At the hybrid DFT (HSE06) level, triclinic AcPuO6H2 [P-1] shows a calculated energy gap of 3.40 eV.